First-principles data

Ti(0001) with adsorbed CO and no other surface species or termination layer, coverage 0.84 per nm², intact
functional: r2SCAN+rVV10
remark: the slab's magnetism is unchecked; the slab's magnetism is probably much exaggerated
shortest bond from adsorbate O to surface Ti: 2.07 Å
shortest bond from adsorbate C to surface Ti: 1.95 Å
largest change in C-O bond length on adsorption: 0.248 Å